Simulation summary

crystal & symmetry & case & theory & nearest-neighbor H–Hf distance [Å] & spring constant for stretching between hydrogen and the closest hafnium atom [eV/Å²] & H–Hf distance to the 2nd nearest Hf atom [Å] & radial H–Hf force constant k$_{r}$ (2nd closest neighbouring Hf atom) [eV/Å²] & separation between hydrogen and its 3rd closest neighbouring hafnium atom [Å] & H–Hf bond-stretching force constant k (3rd closest Hf atom) [eV/Å²] \\
\hline
monoclinic HfO2 & P21/c & H on O's site, threefold O site, charge +1 & DFT (PBEsol) & 2.10 & 1.6 & 2.16 & 0.3 & 2.17 & 0.4 \\